crystal  symmetry  method  result
CaInMoF6  No. 163  r²SCAN+U  N_v at 300 K 7.3e+19 cm⁻³; spacing between the uppermost valence band and the next one of like spin 0.20 eV; energy spacing ΔE between the α- and β-spin valence-band tops 0.51 eV
La2MnAlS6  No. 14  r²SCAN  Curie–Weiss temperature -9.8 K
GaTi5S8  No. 12  r²SCAN  net magnetization 0.00 μ_B/atom
Ba3Co2O8  No. 166  r²SCAN+U  principal component of the electric field gradient at the cobalt site 3.44 ×10²¹ V/m²; EFG asymmetry parameter η at the Co site 0.00; magnitude of the Co quadrupole coupling constant 34.9 MHz; highest nuclear quadrupole resonance frequency of cobalt 7.48 MHz
Pu2C2Br  No. 15  r²SCAN  net magnetization 0.00 μ_B/atom
VOF3  P21/c  r²SCAN+rVV10 shifted to the HSE06 gap  refractive index n for 589 nm light polarised at 42° to the c axis 1.68; RI at 589 nm (vibration direction 43° from a) 1.80; refractive index along the b axis at 589 nm 1.89
Mg2MnN3  No. 36  r²SCAN  Neel temperature 52 K; T_MF 313 K; Curie–Weiss temperature 305 K
YPt2Al2  No. 139  r²SCAN  formation energy from the elements -1.21 eV/atom
MnHPO3  P21/c  r²SCAN+U  stiffness coefficient c11 86.8 GPa; stiffness coefficient c12 47.6 GPa; stiffness coefficient c13 43.8 GPa; stiffness coefficient c22 83.8 GPa; stiffness coefficient c23 38.1 GPa; stiffness coefficient c33 118 GPa
AcAg2BSe4  No. 23  r²SCAN  energy separation ΔE to the next valence band 1.78 eV
Mg3Ga6Al  No. 71  r²SCAN  DOS at the Fermi level 0.33 per eV per atom
KPu(PO4)2  No. 12  r²SCAN+U  net magnetization 0.25 μ_B/atom
Fr2NaScBr6  No. 225  r²SCAN+rVV10 shifted to the HSE06 gap  n(0) 1.82; ion-clamped dielectric constant 3.31; n at 589 nm 1.86; Abbe no. 28; E_onset (direct absorption, α = 1/μm) 4.68 eV; calculated optical absorption onset relative to E_g 0.14 eV
Y2Pt4AlSn3  No. 115  r²SCAN  D(E_F) with spin-orbit interaction 0.50 per eV per atom
C24H10F10Hg  P-1  r²SCAN+rVV10 shifted to the HSE06 gap  E_onset (direct absorption, α = 1/μm) 4.22 eV; calculated optical absorption onset relative to E_g 0.04 eV; E_onset (direct absorption, α = 10/μm) 4.22 eV; direct optical absorption coefficient α at λ = 589 nm 0.00 per μm; ideal solar conversion efficiency of a 0.5 micron thick PV cell without phonon-assisted absorption 0.0 %
Sr3OS2  C2/c  r²SCAN  per-atom electron population of the occupied O(2p) states 5.4; occupied O 2p band center relative to the valence band maximum -1.10 eV; per-atom electron population of the occupied S(3p) states 5.4; occupied S 3p band center relative to the valence band maximum -1.20 eV
Sm2CuAs3O  No. 62  r²SCAN  magnitude of the O quadrupole coupling constant 0.588 MHz; highest nuclear quadrupole resonance frequency of oxygen 0.176 MHz
La3Au9In2  No. 71  r²SCAN  reflectance at a wavelength of 450 nm 46 %; reflectance at a wavelength of 550 nm 61 %; reflectance at a wavelength of 633 nm 64 %; reflectance at a wavelength of 650 nm 65 %
SrYCu2O5  No. 123  r²SCAN  per-atom electron population of the occupied Y(4d) states 1.2; occupied Y 4d band center relative to the valence band maximum -3.82 eV; per-atom electron population of the occupied Cu(3d) states 9.1; occupied Cu 3d band center relative to the valence band maximum -3.32 eV; per-atom electron population of the occupied O(2p) states 5.1; occupied O 2p band center relative to the valence band maximum -3.19 eV
C10H10N4O6Zn  No. 14  r²SCAN+rVV10  hole effective mass m_h* at 3° from [100] 14 mₑ; hole effective mass along the b axis 35 mₑ
Mg2ICl3  P-3m1  r²SCAN + SOC  valence-band spin splitting 0.00 meV; α (VB spin splitting) 0.00 eV Å; CB spin splitting 0.00 meV; linear spin-splitting coefficient of the conduction band 0.00 eV Å
Sr2RhSbO6  P21/c  r²SCAN shifted to the HSE06 gap  refractive index along the b axis at 589 nm 2.56; refractive index at 589 nm normal to the bc plane 2.57; index of refraction for c-polarized light (589 nm) 2.60
Ba3Au2Zn4  No. 12  r²SCAN  unscreened plasma energy of the conduction electrons 4.29 eV; minimum unscreened plasma energy over polarizations 3.77 eV; first (lowest) plasmon energy 7.49 eV; plasmonic figure of merit −ε′/ε″ at 633 nm 0.90; solar absorptance of an opaque sample 33 %; visible light transmittance of a 10 nm film 43 %
MgGa2Sn2  P4/mbm  r²SCAN  magnitude of the Ga quadrupole coupling constant 15.0 MHz; highest nuclear quadrupole resonance frequency of gallium 8.00 MHz; principal component of the electric field gradient at the tin site -3.24 ×10²¹ V/m²; EFG asymmetry parameter η at the Sn site 0.38
La3Ni8Ag  No. 160  r²SCAN  stiffness coefficient c11 173 GPa; stiffness coefficient c12 96.5 GPa; stiffness coefficient c13 83.5 GPa; stiffness coefficient c33 176 GPa; stiffness coefficient c44 31.6 GPa; stiffness coefficient c14 -5.8 GPa
LaAgZnF6  No. 102  r²SCAN + SOC  r2SCAN E_g w/ SOC 3.07 eV
Rh2Pt2Cu  No. 12  r²SCAN  formation energy from the elements -0.05 eV/atom
Ra(OH)Br  Pnma  r²SCAN shifted to the HSE06 gap  refractive index along the a axis at 589 nm 1.77; refractive index along the b axis at 589 nm 1.80; index of refraction for c-polarized light (589 nm) 1.77
Ti2Ir  No. 63  r²SCAN  unscreened plasma frequency 3.50 eV; root-mean-square Fermi velocity 3.51 ×10⁵ m/s; λ × ρ_0 14.6 ×10⁻¹⁶ Ω m²; plasma frequency along the direction where it is lowest 2.54 eV; plasma frequency along the direction where it is highest 3.93 eV; resistivity scaling figure of merit ρλ for the best axis 11.2 ×10⁻¹⁶ Ω m²
La4AuGe  Pnma  r²SCAN  per-atom electron population of the occupied La(5d) states 2.2; mean energy of the filled lanthanum 5d states measured from the Fermi level -1.47 eV; per-atom electron population of the occupied La(4f) states 0.1; mean energy of the filled lanthanum 4f states measured from the Fermi level -1.23 eV; per-atom electron population of the occupied Au(5d) states 9.4; mean energy of the filled gold 5d states measured from the Fermi level -4.91 eV
La2YS3  No. 164  r²SCAN  stiffness coefficient c11 142 GPa; stiffness coefficient c12 44.6 GPa; stiffness coefficient c13 75.4 GPa; stiffness coefficient c33 120 GPa; stiffness coefficient c44 70.5 GPa; stiffness coefficient c14 31.6 GPa
K3Tl3OsO8  No. 12  r²SCAN  effective hole mass along a direction tilted 2° from the c axis 2.5 mₑ; hole effective mass along the b axis 3.0 mₑ; effective hole mass along a direction tilted 2° from the normal to the b–c plane 29 mₑ